Calculated properties

formula & symmetry & functional & remark & result \\
\hline
TiTaNiAu & P4mm & r²SCAN & metallic, and in good metals electrons carry most of the heat & electronic thermal conductivity κ$_e$ at 300 K estimated using the Wiedemann-Franz law 49 W/m-K; B/G ratio 2.33; longitudinal sound velocity v$_L$ 4.78 km s⁻¹; transverse sound velocity 2.50 km s⁻¹; average elastic wave velocity v$_m$ 2.79 km s⁻¹; Debye temperature 334 K; minimum lattice thermal conductivity κ$_{min}$ 0.88 W/m-K \\
Ta2Nb2C3 & C2/m & r²SCAN & metallic, and in good metals electrons carry most of the heat & PBEsol Wiedemann-Franz electronic thermal conductivity κ$_{el}$ at 300 K 37 W/m-K; B/G ratio 1.74; longitudinal sound velocity v$_L$ 6.48 km s⁻¹; transverse sound velocity 3.69 km s⁻¹; average elastic wave velocity v$_m$ 4.11 km s⁻¹; Debye temperature 527 K; minimum lattice thermal conductivity κ$_{min}$ 1.4 W/m-K \\
cubic HoZn & Pm-3m, #221 & r²SCAN & metallic, and in good metals electrons carry most of the heat & electronic thermal conductivity κ$_e$ at 300 K estimated using the Wiedemann-Franz law 16 W/m-K; B/G ratio 1.86; longitudinal sound velocity v$_L$ 3.68 km s⁻¹; transverse sound velocity 2.06 km s⁻¹; average elastic wave velocity v$_m$ 2.29 km s⁻¹; Debye temperature 244 K; minimum lattice thermal conductivity κ$_{min}$ 0.55 W/m-K \\
monoclinic Sr$_2$Ag$_3$In & Cm, #8 & r²SCAN & metallic, and in good metals electrons carry most of the heat & electronic thermal conductivity κ$_e$ at 300 K estimated using the Wiedemann-Franz law 16 W/m-K; B/G ratio 3.22; longitudinal sound velocity v$_L$ 3.11 km s⁻¹; transverse sound velocity 1.46 km s⁻¹; average elastic wave velocity v$_m$ 1.64 km s⁻¹; Debye temperature 164 K; minimum lattice thermal conductivity κ$_{min}$ 0.38 W/m-K \\
cubic La$_6$Mg$_{23}$As & Fm-3m, #225 & r²SCAN & metallic, and in good metals electrons carry most of the heat & electronic thermal conductivity κ$_e$ at 300 K estimated using the Wiedemann-Franz law 6.6 W/m-K; B/G ratio 1.79; longitudinal sound velocity v$_L$ 4.78 km s⁻¹; transverse sound velocity 2.70 km s⁻¹; average elastic wave velocity v$_m$ 3.01 km s⁻¹; Debye temperature 301 K; minimum lattice thermal conductivity κ$_{min}$ 0.64 W/m-K \\
monoclinic TaW & Cm, #8 & r²SCAN & metallic, and in good metals electrons carry most of the heat & electronic thermal conductivity κ$_e$ at 300 K estimated using the Wiedemann-Franz law 82 W/m-K; B/G ratio 3.01; longitudinal sound velocity v$_L$ 4.52 km s⁻¹; transverse sound velocity 2.17 km s⁻¹; average elastic wave velocity v$_m$ 2.44 km s⁻¹; Debye temperature 283 K; minimum lattice thermal conductivity κ$_{min}$ 0.75 W/m-K \\
Y5BSe4 & I4/m & r²SCAN & metallic, and in good metals electrons carry most of the heat & electronic thermal conductivity κ$_e$ at 300 K estimated using the Wiedemann-Franz law 25 W/m-K; B/G ratio 1.51; longitudinal sound velocity v$_L$ 5.19 km s⁻¹; transverse sound velocity 3.08 km s⁻¹; average elastic wave velocity v$_m$ 3.41 km s⁻¹; Debye temperature 355 K; minimum lattice thermal conductivity κ$_{min}$ 0.77 W/m-K \\
hexagonal Sc$_3$Sb$_2$Te & P6$_3$/mmc, #194 & r²SCAN+rVV10 & metallic, and in good metals electrons carry most of the heat & Wiedemann–Franz estimate of the electron thermal conductivity in r2SCAN at 300 K 26 W/m-K; B/G ratio 1.67; longitudinal sound velocity v$_L$ 4.82 km s⁻¹; transverse sound velocity 2.78 km s⁻¹; average elastic wave velocity v$_m$ 3.09 km s⁻¹; Debye temperature 313 K; minimum lattice thermal conductivity κ$_{min}$ 0.67 W/m-K \\
LaPd2Al & R-3m & r²SCAN & metallic, and in good metals electrons carry most of the heat & electronic thermal conductivity κ$_e$ at 300 K estimated using the Wiedemann-Franz law 44 W/m-K; B/G ratio 2.99; longitudinal sound velocity v$_L$ 4.16 km s⁻¹; transverse sound velocity 2.00 km s⁻¹; average elastic wave velocity v$_m$ 2.25 km s⁻¹; Debye temperature 243 K; minimum lattice thermal conductivity κ$_{min}$ 0.60 W/m-K \\
Ti4P3 & I-43d & r²SCAN & metallic, and in good metals electrons carry most of the heat & electronic thermal conductivity κ$_e$ at 300 K estimated using the Wiedemann-Franz law 11 W/m-K; B/G ratio 1.92; longitudinal sound velocity v$_L$ 7.60 km s⁻¹; transverse sound velocity 4.22 km s⁻¹; average elastic wave velocity v$_m$ 4.70 km s⁻¹; Debye temperature 573 K; minimum lattice thermal conductivity κ$_{min}$ 1.5 W/m-K \\
orthorhombic CaGe & Cmcm, #63 & r²SCAN & metallic, and in good metals electrons carry most of the heat & electronic thermal conductivity κ$_e$ at 300 K estimated using the Wiedemann-Franz law 20 W/m-K; B/G ratio 1.37; longitudinal sound velocity v$_L$ 5.18 km s⁻¹; transverse sound velocity 3.15 km s⁻¹; average elastic wave velocity v$_m$ 3.48 km s⁻¹; Debye temperature 356 K; minimum lattice thermal conductivity κ$_{min}$ 0.75 W/m-K \\
tetragonal EuAg$_4$In$_8$ & I4/mmm, #139 & r²SCAN & metallic, and in good metals electrons carry most of the heat & PBEsol Wiedemann-Franz electronic thermal conductivity κ$_{el}$ at 300 K 28 W/m-K; B/G ratio 3.22; longitudinal sound velocity v$_L$ 3.18 km s⁻¹; transverse sound velocity 1.49 km s⁻¹; average elastic wave velocity v$_m$ 1.68 km s⁻¹; Debye temperature 176 K; minimum lattice thermal conductivity κ$_{min}$ 0.43 W/m-K \\
rhombohedral Y$_5$Zr$_3$N$_8$ & R-3m, #166 & r²SCAN & metallic, and in good metals electrons carry most of the heat & electronic thermal conductivity κ$_e$ at 300 K estimated using the Wiedemann-Franz law 49 W/m-K; B/G ratio 1.37; longitudinal sound velocity v$_L$ 7.93 km s⁻¹; transverse sound velocity 4.82 km s⁻¹; average elastic wave velocity v$_m$ 5.32 km s⁻¹; Debye temperature 666 K; minimum lattice thermal conductivity κ$_{min}$ 1.7 W/m-K \\
tetragonal KRh$_2$P$_2$ & I4/mmm, #139 & r²SCAN & metallic, and in good metals electrons carry most of the heat & electronic thermal conductivity κ$_e$ at 300 K estimated using the Wiedemann-Franz law 37 W/m-K; B/G ratio 1.63; longitudinal sound velocity v$_L$ 4.64 km s⁻¹; transverse sound velocity 2.70 km s⁻¹; average elastic wave velocity v$_m$ 2.99 km s⁻¹; Debye temperature 328 K; minimum lattice thermal conductivity κ$_{min}$ 0.76 W/m-K \\
B2 FeCo & Pm-3m, #221 & r²SCAN & metallic, and in good metals electrons carry most of the heat & PBEsol Wiedemann-Franz electronic thermal conductivity κ$_{el}$ at 300 K 310 W/m-K; B/G ratio 1.70; longitudinal sound velocity v$_L$ 6.56 km s⁻¹; transverse sound velocity 3.77 km s⁻¹; average elastic wave velocity v$_m$ 4.19 km s⁻¹; Debye temperature 553 K; minimum lattice thermal conductivity κ$_{min}$ 1.5 W/m-K \\
NbAgGa2 & P4/mmm & r²SCAN & metallic, and in good metals electrons carry most of the heat & electronic thermal conductivity κ$_e$ at 300 K estimated using the Wiedemann-Franz law 71 W/m-K; B/G ratio 2.18; longitudinal sound velocity v$_L$ 5.05 km s⁻¹; transverse sound velocity 2.70 km s⁻¹; average elastic wave velocity v$_m$ 3.01 km s⁻¹; Debye temperature 355 K; minimum lattice thermal conductivity κ$_{min}$ 0.91 W/m-K \\